We ran DFT (PBE) on ditantalum pentoxide (space group No. 25) (-0.5% uniaxial strain along [100]) and found that its mean electron effective mass is 0.58 m_e.
When ZrGeSiO6 (space group P2) is calculated with GLLB-SC, the mean electron effective mass is 0.86 m_e.
When TiSiC2 (space group No. 156) (+3% biaxial strain in the (0001) plane, other dimensions held) is calculated with DFT (PBEsol) (remark: doubtful), the mean electron effective mass is 0.84 m_e.
We ran DFT (PBE) on Li2ZrMoO6 (space group R3) (at 7.5 GPa) (remark: doubtful) and found that its mean electron effective mass is 1.47 m_e.
When zinc metasilicate (space group No. 155) is calculated with DFT (PBE), the mean electron effective mass is 0.31 m_e.
We ran vdW-DF on In2ScYN4 (space group No. 69) and found that its mean electron effective mass is 0.17 m_e.
We ran mBJ on Al5ScN6 (space group No. 12) (+1% uniaxial strain along [010]) (remark: doubtful) and found that its mean electron effective mass is 0.62 m_e.
We ran DFT (PBEsol) on InGaN2 (space group Cm) (+3% uniaxial strain along [001], other dimensions held) and found that its mean electron effective mass is 0.05 m_e.
When InGa4AlN6 (space group Cm) (-2% biaxial strain in the (010) plane) is calculated with DFT (PBEsol), the mean electron effective mass is 0.18 m_e.
When Cd2Zn3MgO6 (space group No. 8) (+2% biaxial strain in the (100) plane) is calculated with PW91, the mean electron effective mass is 0.13 m_e.
When Sc2GaLaO6 (space group No. 146) (-2.4% biaxial strain in the (10-10) plane) is calculated with DFT (PBE) (remark: doubtful), the mean electron effective mass is 3.15 m_e.
We ran DFT (PBE) on ordered W0.5Mo0.5O3 (space group No. 4) (+2% biaxial strain in the (001) plane) (remark: doubtful) and found that its mean electron effective mass is 0.45 m_e.
When SrLi4Se2F2 (space group No. 123) is calculated with PBE+D3(BJ), the mean electron effective mass is 0.53 m_e.
When Al3AsSb2 (space group No. 156) is calculated with r2SCAN meta-GGA, the mean electron effective mass is 0.12 m_e.
We ran DFT (PBE) on Rb2MoO4 (space group C2/m) (+2.25% uniaxial strain along [100]) (remark: doubtful) and found that its mean electron effective mass is 2.15 m_e.
We ran r2SCAN+D3(BJ) on Mo2SSe2Te (space group P21/m) (-1.2% biaxial strain in the (001) plane) and found that its mean electron effective mass is 0.61 m_e.